diffusion Monte Carlo on cohesion (with LDA's fixed nodes, against r2SCAN) run on Cs₃Ca₂Cl₇ (I4/mmm, #139) finished: DMC correction to E_coh = 0.07 eV per atom
r2SCAN+DMFT at 600 K with U = 7.6 eV and a fixed double counting run on V12FeGa3 (Pmmm), u: 7.6, double counting: fixed, bands: r2scan, kelvin: 600 finished: percentage of magnetic-ion-derived states at the poorer edge of the DMFT gap Eg, reported as 0 if Eg is zero or set by a wide band = 0.00 %
AFQMC on cohesion (with the RPA's size correction) run on Ca4AsCl5 (C2/m) finished: atomisation energy per atom calculated with AFQMC = 4.10 eV per atom, proportion of the cohesion energy arising from correlation effects = 24 %
r2SCAN+rVV10 run on Ba₂GaPS₅ (Pnma, #62), no spin finished: calculated density = 3.79 g/cm³, cohesive energy per atom = 4.41 eV per atom